Calculated properties

[r2SCAN] amorphous In-Ga-Zn oxide (In:Ga:Zn = 2:1:2), Ga atom (bonded to 4 O; 3.46 Å from the defect) at interstitial H (charge +1; as a hydroxyl; nearest metals Ga at 2.3 Å, Zn at 2.4 Å, Ga at 2.5 Å, Ga at 2.9 Å and In at 3.3 Å) (remark: such values missed their lab check; a learned potential made the glass; includes a lasting rearrangement of the glass): ⁷¹Ga quadrupole coupling C_Q (eQV_zz/h) = -10.1 MHz, ηQ = 0.69
[scalar-relativistic CCSD(T)] isolated neutral Si–Nb atom pair, lowest electronic state found, relative to the separate atoms (remark: not checked against measurements): pair interaction energy at an interatomic distance of 0.25 Å = 6477.5 eV, pair interaction energy at an interatomic distance of 0.3 Å = 4224.6 eV, pair interaction energy at an interatomic distance of 0.35 Å = 2915.4 eV, pair interaction energy at an interatomic distance of 0.4 Å = 2102.5 eV, pair interaction energy at an interatomic distance of 0.45 Å = 1536.4 eV, pair interaction energy at an interatomic distance of 0.5 Å = 1119.4 eV
[transition-state theory on rev-vdW-DF2//r2SCAN+rVV10] clean (100)-oriented TiN surface, bis(ethylcyclopentadienyl)ruthenium adsorbed on a full inhibitor layer of benzotriazole (bound by benzotriazole → C6H4N3* + ½ H2; 5.0 per nm²), less one molecule per cell,, 1.78 nm² cell, gas at 10 Pa (remark: not checked against measurements; with estimated vibrations): log10(θ) at adsorption-desorption equilibrium for the intact molecule, 250 °C, reactions ignored = -9.6
[r2SCAN+rVV10] Br adatom on the clean buckled-dimer Si(100)-p(2×2) surface, coverage 0.85 per nm²: shortest Br-Si bond length between adsorbate and surface = 2.25 angstrom
[DD-PBE0 on HSE06 geometries] zinc-blende GaAs, antisite As on the Ga sublattice (AsGa), charge +1, spin 1/2, about Td symmetry, nucleus: Ga with 4 As at 2.44 to 2.47 Å, 2.47 Å from the atom with the most spin, mean of 12 alike: net unpaired spin inside the atomic Voronoi polyhedron = 0.007 electrons
[LAK on r2SCAN geometries] amorphous multicomponent oxide with In, Ga and Zn cations in a mole ratio of 5:1:3, O atom (neighbours Zn at 2.03 Å (which has 4 O), Zn at 2.06 Å (4 O), In at 2.24 Å (5 O), In at 2.26 Å (5 O); 2.94 Å from the defect) at an O vacancy (charge +1; the missing O was bonded to 4 In; nearest metals In at 2.0 Å, In at 2.0 Å, In at 2.3 Å, In at 3.6 Å and In at 3.7 Å) (remark: a learned potential made the glass; it may ionize in a larger cell; this form is never the stable one in HSE06): s contribution to the local spin moment in the PAW sphere = 0.004 electrons, p-projected spin density integrated over the atomic PAW sphere = 0.039 electrons
[transition-state theory on r2SCAN+rVV10] amorphous HfO2, reaction Hf-O + H2O → Hf-OH + H-O of one molecule with one Hf-O bond, at one 2.2 Å bond picked as typical, with the attacked Hf bonded to 6 O, and the leaving O to 4 Hf at angles of 99°, 102° and 105° to the bond (remark: not checked against measurements; a learned potential made the glass; other bonds change too; the search is unsure in glasses with a metal; includes the molecule's move from another atom, where it may react more easily; rough, as the saddle's unstable mode wasn't resolved; the attacked bond doesn't fully break; a higher saddle may lie on the way; no tunnelling or back reaction): log10 rate coefficient (s⁻¹, molecule already at the bond, 400 °C) = -9.1, log10 rate coefficient (s⁻¹, molecule already at the bond, 900 °C) = 0.4
[ωB97M-V//ωB97X-D3(BJ)] gas-phase dissociation AlF3(C2H4)⁺ (in loosely held pieces) → AlF3⁺ + C2H4 (remark: not checked against measurements): E_diss at 0 K = 4.34 eV
[rev-vdW-DF2] Ga_Nb in NbSi₂(10-12) (Si-terminated, site depth 3.3 Å): signed vertical distance of Ga above the clean slab's top atoms = -3.32 angstrom, off-site displacement of Ga = 0.30 angstrom, distance from the gallium atom to its nearest silicon neighbor = 2.52 angstrom, distance from the gallium atom to its nearest niobium neighbor = 2.96 angstrom, q_Bader(Ga) = 0.18 e, Δr_max (host atoms) = 0.22 angstrom
[ωB97X-D3(BJ)] gaseous Ta(SiH3)F4⁻, doublet, anion of: tetrafluoro(silyl)tantalum: Ta–Si distance = 2.580 angstrom, min. Ta-F distance (centre to ligand) = 1.905 angstrom, longest centre–ligand distance r_max(Ta–F) = 1.989 angstrom, smallest fluorine–tantalum–fluorine angle = 88 °, largest ∠F–Ta–F = 166 °, smallest angle between Ta–F and Ta–Si bonds at the same Ta atom = 97 °
[r2SCAN + a Boltzmann size-effect model] NbS (space group P-6m2), (10-11) top surface, current in that plane and perpendicular to [-12-10], single crystal with fully diffuse surfaces (remark: not checked against measurements; its bulk resistivity comes from a calculation that missed its lab check): ρ(295 K) of a square wire, w = h = 5 nm = 31.7 μΩ·cm, ρ(295 K) of a square wire, w = h = 10 nm = 24.2 μΩ·cm, ρ(295 K) of a square wire, w = h = 20 nm = 20.5 μΩ·cm
[optB88-vdW//r2SCAN+rVV10] methylated amorphous SiO₂ as a model for SiOCH, with 2.8 Si–CH₃ nm⁻² and 1.4 OH nm⁻², reaction C-H* + RuO4 → C-(RuO4·H)*, 1.45 nm² cell (remark: r2SCAN+rVV10 missed its lab check on barriers; one patch of a glass that a learned potential made; the slab may have a lower form): apparent barrier (transition state vs. separated reactants) = 0.68 eV
[r2SCAN + defect scattering theory] orthorhombic TiSi₂ (space group Fddd, orthorhombic), Ir substituting for Si (IrSi), with a the shortest axis and c the longest (remark: not checked against measurements): Tr(Δρ0)/(3c) (c → 0) = 36.8 μΩ cm per at.%, dρ_0,a/dc (c → 0) = 32.5 μΩ cm per at.%, dilute-limit defect resistivity per at.% for current along b = 35.4 μΩ cm per at.%, out-of-plane (c-axis) residual resistivity per at.%, dilute limit = 42.5 μΩ cm per at.%
[r2SCAN+rVV10//rev-vdW-DF2] CH₃CHNCH₃/IrAl(110) with mixed Al/Ir termination (remark: the same calculation in rev-vdW-DF2 missed its lab check): adsorption energy ΔE_ads (exothermic negative) = -1.67 eV, formation energy referenced to gas-phase CH₄, NH₃ and H₂ = 2.23 eV
[ωB97M-V/SMD//B3LYP-D4 with no outer waters] aqueous conversion of [Zn(HO2)(H2O)5]⁺ (octahedral, singlet, ligand bound by 1 O, protonated at O) to [Zn(HO2)(H2O)4]⁺ (trigonal bipyramidal, singlet, ligand bound by 1 O, protonated at O), balanced by liquid water; ligand, in any protonation state: peroxide (remark: not checked against measurements): standard Gibbs energy change (ΔG°, 25 °C) = 0.5 kJ/mol
[rev-vdW-DF2] reaction Ir(cyclo[CCH2CH2CHCHCH2CH2CH])(MeCp)* → Ir(MeCp)* + cyclo[CCH2CH2CHCHCH2CH2CH]* on Ir(111) precovered with 5.0 O per nm², 1.61 nm² cell (remark: this method missed its lab check on clean surfaces' barriers; only an estimate, as no saddle converged; the clean surface's cell may differ in width; the clean surface's value is doubtful): transition-state energy relative to that on the clean surface, both referenced to the gas phase = 0.95 eV